Computed values

1. FeCu5 (space group Amm2, no. 38): DFT-r2SCAN mean Bader atomic volume of iron 11.3 Å³, mean Bader atomic volume of copper 11.7 Å³
2. Ag6CuS4 (space group C2, no. 5): DFT-r2SCAN mean Bader atomic volume of silver 18.5 Å³, mean Bader atomic volume of copper 11.0 Å³, mean Bader atomic volume of sulfur 21.1 Å³
3. SrCu4Sn2 (space group I4/mcm, no. 140): DFT-r2SCAN mean Bader atomic volume of strontium 19.7 Å³, mean Bader atomic volume of copper 15.1 Å³, mean Bader atomic volume of tin 24.7 Å³
4. AgFeGe2O6 (space group C2/c, no. 15): r2SCAN+U mean Bader atomic volume of silver 18.0 Å³, mean Bader atomic volume of iron 7.7 Å³, mean Bader atomic volume of germanium 7.5 Å³, mean Bader atomic volume of oxygen 13.4 Å³
5. zinc selenate (space group I-4, no. 82): DFT-r2SCAN mean Bader atomic volume of zinc 11.3 Å³, mean Bader atomic volume of selenium 8.4 Å³, mean Bader atomic volume of oxygen 18.4 Å³
6. LuTiO3Cl (space group C2/m, no. 12): DFT-r2SCAN mean Bader atomic volume of lutetium 12.4 Å³, mean Bader atomic volume of titanium 7.0 Å³, mean Bader atomic volume of oxygen 13.6 Å³, mean Bader atomic volume of chlorine 26.4 Å³
7. Fe2Co7Ni (space group C2/m, no. 12): DFT-r2SCAN mean Bader atomic volume of iron 11.0 Å³, mean Bader atomic volume of cobalt 11.0 Å³, mean Bader atomic volume of nickel 10.8 Å³
8. Zr3RhAl3Si2 (space group P-62m, no. 189): DFT-r2SCAN mean Bader atomic volume of zirconium 14.8 Å³, mean Bader atomic volume of rhodium 29.8 Å³, mean Bader atomic volume of aluminum 8.6 Å³, mean Bader atomic volume of silicon 25.7 Å³
9. ordered Cu3In0.5Ga0.5 (space group Pmm2, no. 25): DFT-r2SCAN mean Bader atomic volume of copper 12.5 Å³, mean Bader atomic volume of indium 15.9 Å³, mean Bader atomic volume of gallium 13.3 Å³
10. lithium hexafluorohafnate (space group P-31m, no. 162): DFT-r2SCAN mean Bader atomic volume of lithium 2.9 Å³, mean Bader atomic volume of hafnium 9.7 Å³, mean Bader atomic volume of fluorine 13.7 Å³
11. Li6PoO6 (space group R-3m, no. 166): DFT-r2SCAN mean Bader atomic volume of lithium 3.0 Å³, mean Bader atomic volume of polonium 12.0 Å³, mean Bader atomic volume of oxygen 18.3 Å³
12. Pa2ICl8 (space group C2/m, no. 12): r2SCAN+rVV10 mean Bader atomic volume of protactinium 19.2 Å³, mean Bader atomic volume of iodine 52.0 Å³, mean Bader atomic volume of chlorine 33.4 Å³
13. BaSnNb2O8 (space group C2/m): DFT-r2SCAN mean Bader atomic volume of barium 26.4 Å³, mean Bader atomic volume of tin 9.7 Å³, mean Bader atomic volume of niobium 11.9 Å³, mean Bader atomic volume of oxygen 18.0 Å³
14. Fe5Al (space group Cmmm): DFT-r2SCAN mean Bader atomic volume of iron 12.9 Å³, mean Bader atomic volume of aluminum 7.8 Å³
15. K2Tl3NpS6 (space group C2/m, no. 12): r2SCAN+rVV10 mean Bader atomic volume of potassium 20.5 Å³, mean Bader atomic volume of thallium 31.7 Å³, mean Bader atomic volume of neptunium 16.8 Å³, mean Bader atomic volume of sulfur 30.3 Å³
16. fcc lanthanum (space group Fm-3m, no. 225): DFT-r2SCAN mean Bader atomic volume of lanthanum 36.9 Å³
17. Cs2KAsCl6 (space group Fm-3m, no. 225): r2SCAN+rVV10 mean Bader atomic volume of cesium 40.6 Å³, mean Bader atomic volume of potassium 18.7 Å³, mean Bader atomic volume of arsenic 13.5 Å³, mean Bader atomic volume of chlorine 33.7 Å³
18. CuCoS2 (space group P21/m, no. 11): DFT-r2SCAN mean Bader atomic volume of copper 17.5 Å³, mean Bader atomic volume of cobalt 9.1 Å³, mean Bader atomic volume of sulfur 18.8 Å³
19. BaSrEuBiO6 (space group P-1, no. 2): DFT-r2SCAN mean Bader atomic volume of barium 23.1 Å³, mean Bader atomic volume of strontium 17.7 Å³, mean Bader atomic volume of europium 14.7 Å³, mean Bader atomic volume of bismuth 12.4 Å³, mean Bader atomic volume of oxygen 15.0 Å³
20. PdCrTaO6 (space group P42nm, no. 102): r2SCAN+U mean Bader atomic volume of palladium 10.9 Å³, mean Bader atomic volume of chromium 7.6 Å³, mean Bader atomic volume of tantalum 9.0 Å³, mean Bader atomic volume of oxygen 11.6 Å³
21. MgMnSe2 (space group R3m, no. 160): r2SCAN+rVV10 mean Bader atomic volume of magnesium 6.7 Å³, mean Bader atomic volume of manganese 15.4 Å³, mean Bader atomic volume of selenium 39.7 Å³
22. CmZnAl3 (space group I4mm, no. 107): DFT-r2SCAN average Bader volume of Cm 22.1 Å³, mean Bader atomic volume of zinc 24.6 Å³, mean Bader atomic volume of aluminum 16.3 Å³
23. CaCu2Ge2 (space group P4/nmm, no. 129): DFT-r2SCAN mean Bader atomic volume of calcium 13.6 Å³, mean Bader atomic volume of copper 15.7 Å³, mean Bader atomic volume of germanium 20.6 Å³
24. Zr3Rh4In (space group Pmma, no. 51): DFT-r2SCAN mean Bader atomic volume of zirconium 13.2 Å³, mean Bader atomic volume of rhodium 20.6 Å³, mean Bader atomic volume of indium 17.0 Å³